When an O atom (bonded to 1 In and 2 Zn; 2.96 Å from the defect) at an O vacancy holding one H (charge +1; as H on metal; the missing O was bonded to 2 Ga and 1 Zn; nearest metals Ga at 1.7 Å, Ga at 1.9 Å, Zn at 2.3 Å, Ga at 3.6 Å and In at 3.8 Å) in underdense amorphous InGaZnO₄ of density 4.75 g/cm³ is calculated with r2SCAN meta-GGA (remark: such values missed their lab check; a learned potential made the glass), the electric quadrupole coupling constant C_Q of the O-17 nucleus is 5.51 MHz and the electric field gradient asymmetry parameter is 0.06.